First-principles data

## am-InGaZnO₄, Zn atom (bonded to 4 O; to 5 O without the defect; 2.58 Å from the defect) at an O vacancy (charge +2; the missing O was bonded to 2 Ga and 1 Zn; nearest metals Ga at 2.3 Å, Zn at 2.6 Å, Ga at 3.0 Å, Ga at 3.4 Å and Zn at 3.4 Å)
LAK on r2SCAN geometries results
remark: such values missed their lab check; a learned potential made the glass
nuclear quadrupole coupling constant C_Q of ⁶⁷Zn: 32.3 MHz

## amorphous In-Ga-Zn-O (In:Ga:Zn = 1:1:2), Zn atom (bonded to 4 O; 3.00 Å from the defect) at an O vacancy holding two H (charge 0; as two H on metals; the missing O was bonded to 1 In and 3 Zn; nearest metals Zn at 1.8 Å, In at 2.1 Å, Zn at 2.1 Å, Zn at 2.6 Å and Zn at 3.5 Å)
LAK on r2SCAN geometries results
remark: such values missed their lab check; a learned potential made the glass
nuclear quadrupole coupling constant C_Q of ⁶⁷Zn: 25.3 MHz